Simulation summary

HSE12s gives a (11-20)-oriented surface of K-Ba-Bi compound KBaBi (P63/mmc, hexagonal) (12.1 Å film) a calculated smallest direct gap of 0.249 eV. HSE06 predicts that a (10-10)-oriented surface of zinc lead fluoride (ZnPbF6) (R-3, rhombohedral) (4.6 Å film) has a calculated smallest direct gap of 1.732 eV. LDA gives a (010)-oriented surface of calcium gallium germanide (Ca3Ga2Ge4) (C2/m, monoclinic) (4.1 Å film) (remark: doubtful: the gap is so narrow that the bands may be crossed or inverted) a calculated smallest direct gap of 0.058 eV. HSE06 gives a sheet of Tl2HfSe3 (P21/m) (2 layers) a calculated smallest direct gap of 1.240 eV and a reciprocal of the direction-averaged inverse hole effective mass of 0.400 m₀. r²SCAN gives the (11-20) Zn5SSe3Te surface (R3m, rhombohedral) (4.0 Å film) a calculated smallest direct gap of 2.996 eV. HSE06 gives lithium oxide (LiO2) (Pbca, orthorhombic) a calculated smallest direct gap of 2.051 eV. mBEEF predicts that a (11-20)-oriented surface of cadmium tin sulfide (CdSnS2) (P63mc, hexagonal) (10.2 Å film) has a calculated smallest direct gap of 1.848 eV. HISS gives a freestanding sheet of HPbOI (C2/m, monoclinic) (2 layers) a calculated smallest direct gap of 3.266 eV.